First-principles data

optB86b-vdW run on C₈H₆N₂O₂S₄ [P1̄], at 0.5 GPa finished: hole effective mass (harmonic mean over directions) = 0.826 m₀
mBJ run on SrMgO₄ [C2] finished: hole effective mass (harmonic mean over directions) = 2.432 m₀, median of the optical transition energies = 12.06 eV
r2SCAN run on In₂Ga₂AlSb₅ [C2] finished: hole effective mass (harmonic mean over directions) = 0.077 m₀, relative energy E_rel (reference: I4̄m2 ordering) = -1.331 meV atom⁻¹
GLLB-SC run on ZrMoWO8 [Cm], -1.5% uniaxial strain along [010] (remark: doubtful) finished: hole effective mass (harmonic mean over directions) = 2.441 m₀
PBEsol run on cadmium dolomite (MgCdC₂O₆), -4.5% strain applied along the [112̄0] axis (remark: doubtful) finished: hole effective mass (harmonic mean over directions) = 2.450 m₀
PBEsol run on Ca₃YNP₂ [Immm], +0.75% strain applied along the [001] axis finished: hole effective mass (harmonic mean over directions) = 0.256 m₀, strain energy per atom = 0.465 meV atom⁻¹, uniaxial stress (+ tensile, − compressive) = 0.988 GPa
r2SCAN+D3(BJ) run on C₅H₃I₂N [Fmm2], at 3 GPa finished: hole effective mass (harmonic mean over directions) = 0.759 m₀
SOGGA11 run on Na₄UO₅ [I4/m] (remark: doubtful) finished: hole effective mass (harmonic mean over directions) = 5.098 m₀